We ran transition-state theory with Eckart tunneling on PW6B95-D3(BJ)//ωB97X-D3(BJ) on the gas-phase reaction Ti(N(CH3)2)4 + cyclo[NHSiH2NHSiH2] → Ti(cyclo[NSiH2NHSiH2])(N(CH3)2)3 + HN(CH3)2 (second reactant: a molecular model of a silazane ring of two Si; surface modeled: silicon nitride) (remark: not checked against measurements; a structure keeps a stray imaginary mode) and found that its common logarithm of the high-pressure limiting rate coefficient in cm³ molecule⁻¹ s⁻¹ at 100 °C is -20.6, its common logarithm of the high-pressure limiting rate coefficient in cm³ molecule⁻¹ s⁻¹ at 200 °C is -19.7, its common logarithm of the high-pressure limiting rate coefficient in cm³ molecule⁻¹ s⁻¹ at 300 °C is -19.0 and its common logarithm of the high-pressure limiting rate coefficient in cm³ molecule⁻¹ s⁻¹ at 400 °C is -18.5.